First-principles data

## monoclinic HfO$_{2}$, tin-hydrogen pair (Sn$_{\mathrm{Hf}}$–H$_{\mathrm{i}}$), charge +1, C1 symmetry, local vibrational mode: the highest of 2, mainly a stretch of O-H
r2SCAN meta-GGA results
remark: the neighbours' giving way would lower it by roughly 1%
v = 0 → 1 transition wavenumber in this mode's one-dimensional anharmonic potential: 3330 cm⁻¹
first-overtone band position including anharmonicity: 6465 cm⁻¹
anharmonic fundamental wavenumber with deuterium substituted for hydrogen: 2460 cm⁻¹
anharmonicity-corrected H/D isotopic wavenumber ratio: 1.354
relative anharmonic correction to the harmonic frequency: -5.3 %

## wurtzite GaN, manganese-hydrogen pair (Mn$_{\mathrm{Ga}}$–H$_{\mathrm{i}}$), charge +1, Cs symmetry, local vibrational mode: the highest of 4, mainly a stretch of N-H
r2SCAN meta-GGA results
v = 0 → 1 transition wavenumber in this mode's one-dimensional anharmonic potential: 3250 cm⁻¹
first-overtone band position including anharmonicity: 6337 cm⁻¹
anharmonic fundamental wavenumber with deuterium substituted for hydrogen: 2398 cm⁻¹
anharmonicity-corrected H/D isotopic wavenumber ratio: 1.355
relative anharmonic correction to the harmonic frequency: -4.8 %